Calculated properties

According to r2SCAN+rVV10, a shorted capacitor of polar (Pca21) Hf0.5Zr0.5O2 (001) between RhAl(110) electrodes (8 cation planes thick, ordered alloy, CsCl-type RhAl strained to fit the film, abrupt single-domain model, polarization counted from cubic fluorite, polarized from bottom to top, with one O vacancy in the outermost layer at the bottom interface, one per 79 Å², neutral cell, planes counted from the interface that the polarization points away from) (remark: not checked against measurements) has an average cation Bader charge in cation layer 7 of 2.67 e and an average cation Bader charge in cation layer 8 of 2.41 e. According to RPBE//r2SCAN+rVV10, the reaction Ti* + TaCl5(g) → [1 Ta in Ti's place, with 1 Cl adsorbed]* + TiCl4(g) at a top Ti atom (originally bonded to 5 O) on pristine anatase TiO2(101) (periodic surface cell, 1.55 nm² in area) (remark: not checked against measurements) has a reaction energy for the conversion step of -0.80 eV. At the dielectric-dependent range-separated hybrid r2SCAN level, Cl on Se's site beside a vacancy of Se across the layer in free-standing monolayer 2H-WSe2 shows a ground-state charge for electron chemical potential at midgap of 0.00 e, a most positive stable charge state of 1 e and a most negative thermodynamically stable charge of -1 e. According to rev-vdW-DF2//r2SCAN+rVV10, SiH2(NMe2)2 adsorbed on Si(100)-(2×1), with one H on each dimer atom (adsorbed as the whole molecule, 0.85 per square nanometre) (remark: not checked against measurements) has an adsorption energy, negative when adsorption is favourable of -0.48 eV. At the B2GP-PLYP-D3(BJ)//ωB97X-D3(BJ) level, the gas-phase dissociative ionization e⁻ + RhCp(C2H4)(CO) → RhCp(CO)⁺ + C2H4 + 2 e⁻ (remark: not checked against measurements) shows a thermochemical threshold E_th(0 K) of 9.08 eV. According to r2SCAN+rVV10, zinc blende AlN co-doped with 33.3% Mg and 16.7% Ta on the cation sites (zero stress, one Al24Mg16Ta8N48 special quasirandom structure (SQS)) has an effective coordination number of N of 3.7 and an average bond distance of N to its bonded neighbors of 1.948 Å. At the HSE level, 2H-WS2 (monolayer, free-standing), defect: adjacent V_W + V_S (remark: a charge is only barely stable; such values missed their lab check) shows a (2−/−) double acceptor level above the valence band of 2.31 eV, a (2−/−) double acceptor level below the conduction band of 0.05 eV and a Fermi-level position of the -1/-2 charge-state transition, with the vacuum level as zero of -3.80 eV. According to scalar-relativistic r2SCAN, a neutral Fe atom interacting with a neutral Zr atom in vacuum (lowest state identified, atoms colliding head-on, vs. initial relative kinetic energy) (remark: not checked against measurements) has a minimum approach distance at an energy of 300 eV of 0.794 Å, a minimum approach distance at an energy of 1000 eV of 0.590 Å and a minimum approach distance at an energy of 3000 eV of 0.410 Å. According to HSE06 band edges on the r2SCAN+rVV10 line-up, a short-circuited IrAl(110)/Hf0.5Zr0.5O2(001)/IrAl(110) capacitor with a ferroelectric Pca2_1 film (thickness = 8 cation planes, ordered alloy configuration, misfit strain applied to the CsCl-type IrAl electrodes, abrupt interfaces and a single domain assumed, polarization w.r.t. nonpolar cubic fluorite) (remark: this method missed its lab check) has a conduction-band offset from the electrode Fermi level (P away from the interface) of 2.66 eV, an electron barrier height for polarization directed toward the interface of 2.65 eV, a Schottky barrier for holes Φ_Bp (P away from the contact) of 3.12 eV and a hole barrier Φ_h at the interface with positive bound polarization charge of 3.13 eV. According to harmonic transition-state theory on r2SCAN+rVV10//rev-vdW-DF2, MoO(CH3)Cl2* + H* → MoOCl2* + CH4* on Mo(110) (remark: the same calculation in rev-vdW-DF2 missed its lab check on barriers; a bond is so stretched that an adsorbate may be little more than its pieces; a lower path, on which other bonds change too, may exist; the barrier may be far too high, as the path may not begin at the reactant's lowest pose; further bonds break past the saddle) has a log10 k_fwd (s⁻¹ per site, unit coverages) at 200 °C of -4.5, a log10 k_fwd (s⁻¹ per site, unit coverages) at 300 °C of -1.4 and a log10 k_fwd (s⁻¹ per site, unit coverages) at 400 °C of 0.7. At the harmonic transition-state theory on rev-vdW-DF2 level, the reaction Hf(N(CH3)2)(NH2)* + H* → Hf(NH2)* + HN(CH3)2* on Hf/N-terminated HfN(100) (remark: this method missed its lab check on barriers; the program warned about an electronic state; the saddle is only one stage's, and another may be higher; DFT didn't follow the whole path) shows a log10 k_fwd (s⁻¹ per site, unit coverages) at 200 °C of -15.6, a log10 k_fwd (s⁻¹ per site, unit coverages) at 300 °C of -10.5, a log10 k_fwd (s⁻¹ per site, unit coverages) at 400 °C of -7.0 and a log10 of the reverse rate coefficient in s⁻¹ per surface site at 300 °C, for unit coverages of the reacting species of 5.9. According to optB88-vdW//rev-vdW-DF2, the reaction Rh(MeCp)(chd)(g) + 1/4 CH3CH2OH(g) → Rh(s) + C6H6(g) + 1/4 CH2CO(g) + 3 C2H2(g) + 2 H2(g) (chd: 1,3-cyclohexadiene) (remark: this method missed its lab check, putting depositions too far uphill) has a reaction energy (electronic) of 7.00 eV, a Gibbs reaction energy at 200 °C, all gases at 1 bar each of 2.68 eV, a Gibbs reaction energy at 300 °C, all gases at 1 bar each of 1.93 eV and a Gibbs reaction energy at 400 °C, all gases at 1 bar each of 1.17 eV.